Simulation summary

## MgNbCo2(1 1 0) slab (space group P4/mmm), 6.4 Å film
DFT-PBEsol results
net moment: 0.0 μB per atom

## BaSr3Ni2O8 (space group Amm2)
DFT-HSE06 results
net moment: 0.0 μB per atom

## Pt3Ga, (101) film, about 9 Å thick, with Ni for the outermost Pt
DFT-PBEsol results
net moment: 0.2 μB per atom

## Co2Ni7 (space group P-31m)
DFT-HSE06 results
net moment: 1.1 μB per atom

## FeCo5 (space group Cmmm)
DFT-r2SCAN results
net moment: 2.0 μB per atom

## Co2Pd3Ni4 (space group C2/m)
DFT-HSE06 results
net moment: 0.9 μB per atom

## strontium nickel molybdate (space group Fm-3m)
DFT (LDA) results
net moment: 0.2 μB per atom

## VCr2Mn(1 1 0) slab (space group F-43m), 4.0 Å film
DFT-PBEsol results
remark: doubtful
net moment: 0.2 μB per atom

## Mn2Fe5 (space group P-1)
DFT-HSE06 results
net moment: 3.2 μB per atom

## Fe5Co2Pt2Ni(1 1 0) slab (space group P4mm), 7.6 Å film
r²SCAN+rVV10 results
net moment: 2.1 μB per atom

## Mn4CuS8(0 0 1) slab (space group F-43m), 9.2 Å film
DFT-r2SCAN results
remark: not the ground state
net moment: 1.0 μB per atom

## Co3Pt2Al, (110) film, about 8 Å thick ({110} on the underlying tetragonal axes), with Cu for the outermost Al
DFT-r2SCAN results
net moment: 1.1 μB per atom